Calculated properties

formula; symmetry; theory; Allen–Dynes log-average phonon frequency (SOC included) [meV]; defect-free London length λ_L with spin-orbit effects included [nm]; clean-limit coherence length with SOC [nm]; relative spread of the superconducting gap Δ_k across the Fermi surface with spin–orbit coupling (SOC) [%]; λ_ep⟨(ħω)²⟩ including spin–orbit effects [meV²]
LiPb3; Pm-3m; PBEsol; 5.4; 52; 68; 13; 83